PBEsol+DMFT run on L12 FeNi3 finished: largest lasting moment of a d shell in the paramagnet = 2.562 μB, largest instantaneous moment of a d shell = 2.773 μB
PBEsol+DMFT run on ZnNiFe2C (P4/mmm, no. 123) finished: largest lasting moment of a d shell in the paramagnet = 1.124 μB, largest instantaneous moment of a d shell = 1.975 μB, mass enhancement of the quasiparticles = 2.769
PBEsol+DMFT run on Pd2SSe (P-4m2, no. 115) finished: largest lasting moment of a d shell in the paramagnet = 0.011 μB, largest instantaneous moment of a d shell = 0.830 μB, mass enhancement of the quasiparticles = 1.062
PBEsol+DMFT run on Pt2NiSi3 (R3m) finished: largest lasting moment of a d shell in the paramagnet = 0.064 μB, largest instantaneous moment of a d shell = 0.988 μB, mass enhancement of the quasiparticles = 1.140
PBEsol+DMFT run on Cu5Pt4Co3 (P3m1, no. 156) finished: largest lasting moment of a d shell in the paramagnet = 1.330 μB, largest instantaneous moment of a d shell = 1.808 μB, mass enhancement of the quasiparticles = 2.401
PBEsol+DMFT run on Ni2PtMn (P4/mmm, no. 123), on the lattice of MnPtPd2 finished: largest lasting moment of a d shell in the paramagnet = 3.961 μB, largest instantaneous moment of a d shell = 4.058 μB
PBEsol+DMFT run on CoIrZr (Imma, no. 74), -1.5% biaxial strain in the (010) plane finished: largest lasting moment of a d shell in the paramagnet = 0.318 μB, largest instantaneous moment of a d shell = 1.506 μB, mass enhancement of the quasiparticles = 1.304
PBEsol+DMFT run on MnLaGe (P4/nmm, no. 129) finished: largest lasting moment of a d shell in the paramagnet = 2.528 μB, largest instantaneous moment of a d shell = 2.996 μB
PBEsol+DMFT run on NbC (F-43m) finished: largest lasting moment of a d shell in the paramagnet = 0.077 μB, largest instantaneous moment of a d shell = 1.616 μB, mass enhancement of the quasiparticles = 1.070
PBEsol+DMFT run on AlNiRhMn (Pmmm, no. 47) finished: largest lasting moment of a d shell in the paramagnet = 3.702 μB, largest instantaneous moment of a d shell = 3.834 μB
PBEsol+DMFT run on BiRhS (P213, no. 198), at 3 GPa finished: largest lasting moment of a d shell in the paramagnet = 0.000 μB, largest instantaneous moment of a d shell = 1.168 μB
PBEsol+DMFT run on TiIn2CoO6 (R3, no. 146), +0.75% biaxial strain in the (0001) plane finished: largest lasting moment of a d shell in the paramagnet = 2.850 μB, largest instantaneous moment of a d shell = 2.878 μB
PBEsol+DMFT run on Pt5Ni (Cmmm) finished: largest lasting moment of a d shell in the paramagnet = 0.544 μB, largest instantaneous moment of a d shell = 1.077 μB, mass enhancement of the quasiparticles = 1.422
PBEsol+DMFT run on beta-dichromium nitride (P-31m, no. 162), +3% uniaxial strain along [1-100] finished: largest lasting moment of a d shell in the paramagnet = 0.524 μB, largest instantaneous moment of a d shell = 2.098 μB, mass enhancement of the quasiparticles = 1.594
PBEsol+DMFT run on RuPd3Ge2Si2 (P4mm), +1.5% biaxial strain in the (001) plane, other dimensions held finished: largest lasting moment of a d shell in the paramagnet = 0.386 μB, largest instantaneous moment of a d shell = 1.476 μB, mass enhancement of the quasiparticles = 1.607
PBEsol+DMFT run on Hf4MnFe3 (P4/mmm), at 4 GPa finished: largest lasting moment of a d shell in the paramagnet = 0.540 μB, largest instantaneous moment of a d shell = 1.906 μB, mass enhancement of the quasiparticles = 1.450